Calculated properties

According to r2SCAN+U, LaCu3Mn4O12 (space group Im-3) has a shear modulus of 105 GPa, a Young's modulus of 270 GPa, a Poisson ratio of 0.29, a density of 6.28 g/cm³, a hydrostatic bulk modulus of 211 GPa and a universal anisotropy index of 0.03.
At the r2SCAN level, hexagonal Zr9Mo4O3 (space group P63/mmc) shows a shear modulus of 72.1 GPa, a Young's modulus of 189 GPa, a Poisson ratio of 0.31, a density of 7.55 g/cm³, a hydrostatic bulk modulus of 164 GPa and a universal anisotropy index of 0.05.
According to r2SCAN, monoclinic Ba2MgIn3 (space group Cm) has a shear modulus of 21.2 GPa, a Young's modulus of 52.0 GPa, a Poisson ratio of 0.23, a density of 5.38 g/cm³, a hydrostatic bulk modulus of 31.3 GPa and a universal anisotropy index of 0.45.
According to r2SCAN, monoclinic Ca3P4O13 (space group C2/c) has a shear modulus of 29.0 GPa, a Young's modulus of 76.7 GPa, a Poisson ratio of 0.33, a density of 3.03 g/cm³, a hydrostatic bulk modulus of 68.9 GPa and a universal anisotropy index of 1.6.
According to r2SCAN+U, Sr2CoWO6 (space group P-1) has a shear modulus of 43.7 GPa, a Young's modulus of 120 GPa, a Poisson ratio of 0.37, a density of 6.83 g/cm³, a hydrostatic bulk modulus of 149 GPa and a universal anisotropy index of 3.4.
In the lab, MgSiP2 (chalcopyrite, I-42d) shows a density of 2.3 g/cm³ (298 K, X-ray). At the r2SCAN level, orthorhombic MgSiP2 (space group Pna21) shows a shear modulus of 37.2 GPa, a Young's modulus of 96.4 GPa, a Poisson ratio of 0.30, a density of 2.26 g/cm³, a hydrostatic bulk modulus of 78.2 GPa and a universal anisotropy index of 0.26.
At the r2SCAN level, hexagonal HoGa2 (space group P6/mmm) shows a shear modulus of 63.2 GPa, a Young's modulus of 152 GPa, a Poisson ratio of 0.20, a density of 8.27 g/cm³, a hydrostatic bulk modulus of 81.5 GPa and a universal anisotropy index of 0.17.
At the r2SCAN level, trigonal BaSrNi2P2 (space group P-3m1) shows a shear modulus of 40.8 GPa, a Young's modulus of 104 GPa, a Poisson ratio of 0.28, a density of 5.35 g/cm³, a hydrostatic bulk modulus of 79.0 GPa and a universal anisotropy index of 0.09.
According to r2SCAN, tetragonal VNi4Pt3 (space group I4/mmm) has a shear modulus of 99.8 GPa, a Young's modulus of 261 GPa, a Poisson ratio of 0.31, a density of 14.3 g/cm³, a hydrostatic bulk modulus of 225 GPa and a universal anisotropy index of 0.70.
At the r2SCAN level, monoclinic Y6SnSe3S2 (space group C2/m) shows a shear modulus of 45.8 GPa, a Young's modulus of 115 GPa, a Poisson ratio of 0.25, a density of 5.46 g/cm³, a hydrostatic bulk modulus of 77.9 GPa and a universal anisotropy index of 1.3.
According to r2SCAN, tetragonal Mg2Au6Ga (space group P42/mnm) has a shear modulus of 21.1 GPa, a Young's modulus of 59.8 GPa, a Poisson ratio of 0.42, a density of 14 g/cm³, a hydrostatic bulk modulus of 119 GPa and a universal anisotropy index of 0.51.
When CoGe2 (face-centered orthorhombic) is measured, the density is 7.5 g/cm³. According to r2SCAN, orthorhombic CoGe2 (space group Cmce) has a shear modulus of 78.4 GPa, a Young's modulus of 199 GPa, a Poisson ratio of 0.27, a density of 8.00 g/cm³, a hydrostatic bulk modulus of 145 GPa and a universal anisotropy index of 0.03.
According to r2SCAN, hexagonal Hf3C2Sb (space group P63/mmc) has a shear modulus of 93.1 GPa, a Young's modulus of 237 GPa, a Poisson ratio of 0.27, a density of 12 g/cm³, a hydrostatic bulk modulus of 174 GPa and a universal anisotropy index of 0.24.
In the lab, Cs2GeP4O13 (P-1) shows a density of 3.66 g/cm³ (triclinic, single crystal, 298 K, calculated from X-ray cell, single-crystal X-ray diffraction). According to r2SCAN, Cs2GeP4O13 (space group P-1) has a shear modulus of 20.6 GPa, a Young's modulus of 51.1 GPa, a Poisson ratio of 0.24, a density of 3.61 g/cm³, a hydrostatic bulk modulus of 29.2 GPa and a universal anisotropy index of 2.4.
According to r2SCAN, orthorhombic Nb3In (space group Cmcm) has a shear modulus of 59.2 GPa, a Young's modulus of 158 GPa, a Poisson ratio of 0.33, a density of 8.72 g/cm³, a hydrostatic bulk modulus of 156 GPa and a universal anisotropy index of 0.56.
According to r2SCAN+U, triclinic MnFe3Cr2(PO4)6 (space group P1) has a shear modulus of 42.5 GPa, a Young's modulus of 117 GPa, a Poisson ratio of 0.38, a density of 3.53 g/cm³, a hydrostatic bulk modulus of 154 GPa and a universal anisotropy index of 2.3.